compound	system	functional	remark	EB(As 3d, solid, from In0.5Ga0.5As VBM) − EB(As 3d, AsH3 gas, from E_vac) [eV]
Al2O3 layer on the (110) surface of In0.5Ga0.5As	mean line of the regular As atoms inside the In0.5Ga0.5As in a stack	r2SCAN ΔSCF on HSE06 geometries	one small model of the interface; the alloy is an ordered stand-in	-8.39